{"compound": "tetragonal MgYSn2", "space_group": "P4/mmm", "method": "PET-OMat-S (machine-learned potential)", "isotropic shear modulus μ (Hill approximation) [GPa]": 23.65, "E_VRH [GPa]": 62.23, "elastic constant C11 [GPa]": 78.58, "elastic constant C12 [GPa]": 48.09, "elastic constant C13 [GPa]": 35.85, "elastic constant C33 [GPa]": 111.5}
{"compound": "tetragonal SrCuRuGe2", "space_group": "I-4m2", "method": "PBEsol+DMFT", "calculated electronic band gap [eV]": 0.00}
{"compound": "rhombohedral LaInTe2", "space_group": "R3m", "method": "PET-MAD-S 1.6 (machine-learned potential)", "lowest Γ-point phonon frequency excluding acoustic modes (imaginary reported as negative) [cm⁻¹]": 44.31}
{"compound": "trigonal CsYHgBr6", "space_group": "P312", "system": "pressure: 3 GPa", "method": "GW (G₀W₀@PBE)", "calculated electronic band gap [eV]": 3.47}
{"compound": "ZrCoBi", "space_group": "F-43m", "system": "+2% uniaxial strain along [110], other dimensions held", "method": "PBEsol", "calculated electronic band gap [eV]": 0.98}
{"compound": "monoclinic LiHgBr3", "space_group": "C2/m", "system": "(001) biaxial strain, ε = -1%", "method": "sX-LDA", "calculated electronic band gap [eV]": 2.71}
{"compound": "monoclinic YSc2AlN4", "space_group": "Pm", "method": "r2SCAN", "mh* (harmonic average over directions) [m0]": 0.604}
{"compound": "monoclinic Sr2SiO4", "space_group": "P2_1/m", "experiment": "Sr2SiO4 (phase not stated): formation enthalpy = -2304.5 kJ/mol (298 K)", "method": "AM05", "ΔHf [eV atom⁻¹]": -3.05}
{"compound": "tetragonal LaCu4Ag2", "space_group": "I4/mmm", "method": "PET-OMAD-S (machine-learned potential)", "lowest Γ-point phonon frequency excluding acoustic modes (imaginary reported as negative) [cm⁻¹]": 42.45}
{"compound": "CuInGeS4", "space_group": "I-4", "system": "on the lattice of CuInSiS4", "method": "PBEsol", "remark": "without LO-TO splitting", "highest Γ-point phonon frequency [cm⁻¹]": 387}
{"compound": "TiZrNi2", "space_group": "Amm2", "method": "WC", "remark": "doubtful: it includes the strain energy of another functional's geometry", "ΔHf [eV atom⁻¹]": -0.41}
{"compound": "hexagonal AgCu", "space_group": "P6_3/mmc", "method": "PET-OMat-S (machine-learned potential)", "cell volume per atom [Å3/atom]": 17.0}
{"compound": "ZrRuFeSn", "space_group": "F-43m", "method": "LDA", "elastic constant C44 [GPa]": 101.9, "νH": 0.290, "longitudinal sound velocity vl (polycrystalline) [km/s]": 5.950, "transverse wave speed cT in a polycrystalline solid [km/s]": 3.234, "Debye temperature from elastic constants [K]": 432.7}
{"compound": "tetragonal Hf2Ti2O", "space_group": "P4/mmm", "system": "-1% uniaxial strain parallel to [110]", "method": "PET-OMAD-S (machine-learned potential)", "remark": "without LO-TO splitting", "highest Γ-point phonon frequency [cm⁻¹]": 509}
{"compound": "trigonal Sn5Ge4Si3", "space_group": "P3m1", "method": "GFN1-xTB (tight binding)", "remark": "without LO-TO splitting", "highest Γ-point phonon frequency [cm⁻¹]": 370}
{"compound": "tetragonal InAl3P2As2", "space_group": "P-4m2", "system": "+2% uniaxial strain parallel to [110]", "method": "r2SCAN", "mean lateral strain ε_lat [%]": -0.649}